Task: estimate the LAK on r²SCAN geometries result for an O atom (bonded to 1 In and 2 Zn; 3.82 Å from the defect) at interstitial H (charge +1; as a hydroxyl; nearest metals Zn at 2.5 Å, Zn at 2.6 Å, Zn at 2.6 Å, In at 2.7 Å and In at 3.2 Å) in amorphous InGaZnO4 of low density (5.24 g/cm³) (remark: such values missed their lab check; a learned potential made the glass; includes a lasting rearrangement of the glass).
Answer: NQCC C_Q for ¹⁷O 4.53 MHz